Computed values

Compound	Space group	Theory	net magnetic moment μ [μB per atom]
orthorhombic S1 Se2 Y2	Pmmm, #47	HSE06	0.0
monoclinic Ca1 H1 Na1 O4 Si1	P2₁, #4	r2SCAN+rVV10	0.0
orthorhombic silver nitrite	Imm2, #44	HSE06	0.0
cubic sodium platinum hydride (Na₂PtH₆)	Fm3̄m, #225	r2SCAN	0.0